ZrAgAl in P6$_{3}$/mmc, No. 194, (11-20) facet, 9.1 Å film | r2SCAN meta-GGA | average nearest-neighbor distance: 2.743 Å | vertical distance between the film's topmost and bottommost nuclei: 6.984 Å | shortest interatomic distance d$_{min}$: 2.555 Å
Mg$_{2}$Pt$_{5}$Sb in Pbam, No. 55, neutral Sb monovacancy, 32-atom cell | r2SCAN+SOC | near-Fermi-level density of states (DOS, window half-width ≈ 0.4 eV): 0.308 states/eV per atom
BaTl$_{2}$Cr$_{2}$O$_{8}$ in R-3m, No. 166, neutral native Ba interstitial, 26-atom cell | PBEsol+SOC | total magnetic moment per cell: 1.98 μB | largest atomic spin magnetic moment: 0.776 μB | highest atom-resolved orbital moment m$_{L}$ in absolute value: 0.053 μB
TlIn$_{7}$Te$_{4}$ in Cm, No. 8 | DFT-LDA (remark: doubtful: it includes the strain energy of another functional's geometry) | excess enthalpy over a mechanical mixture of P63/mmc In$_{2}$Te and P63/mmc Tl$_{2}$Te: 2.168 meV atom⁻¹
La$_{2}$Pd$_{2}$ZnSn in Pmc2$_{1}$, No. 26 | r2SCAN meta-GGA | volume: 23 Å^3/atom
AgNb$_{3}$O$_{8}$ in Cm, No. 8, S dopant on an O site (site 7 of 8), 6.25% S | GAM | calculated largest eigenvalue gap in the neighborhood of the Fermi level: 2.023 eV | calculated electronic gap between occupied and empty levels: 2.023 eV
Ni3Cu4 in C2/m, (100) surface, 16.1 Å film | DFT (PBEsol) | E$_{vac}$ − E$_{F}$: 4.5 eV
Bi$_{3}$Te$_{2}$Se$_{2}$ in C2/m, No. 12 | PET-MAD-S 1.6 (machine-learned potential) | Voigt–Reuss–Hill shear modulus: 11.97 GPa | isotropic Young's modulus in the Voigt–Reuss–Hill (VRH) scheme: 31.16 GPa | ν$_{H}$: 0.301